Calculated properties

crystal; symmetry; theory; calculated energy gap [eV]
Pb(HF)2(AsF6)2; P-1; r²SCAN+rVV10; 6.1